B3LYP-D4/C-PCM with 12 explicit outer waters run on aqueous [WO3(C2H4O2)(H2O)]²⁻, octahedral, singlet, ligand bound by 2 alcohol O; ligand, in any protonation state: ethylene glycol finished: mean bond length from W to the ligand's alcohol O = 2.065 Å, mean bond length from W to oxo = 1.798 Å, mean bond length from W to water = 2.396 Å, number of hydrogen bonds donated to the outer waters = 2, number of hydrogen bonds accepted from the outer waters = 8